First-principles data

formula  space group  system  functional  remark  result
ZnSnN2  R3m  -  PBE  -  cell length a 3.425 Å; c 16.63 Å
MgBC  P$\bar{6}$m2  (11$\bar{2}$0) surface, 10.0 Å film  PW91  doubtful: it includes the strain energy of another functional's geometry  surface formation energy 1.43 J/m^2
LaIrP  I4$_{1}$md  (110) surface, 4.4 Å film  PET-OMat-S (machine-learned potential)  -  surface formation energy 1.02 J/m^2
CaCuP  P6$_{3}$/mmc  (11$\bar{2}$0) surface, 6.0 Å film  PBEsol  -  surface formation energy 1.32 J/m^2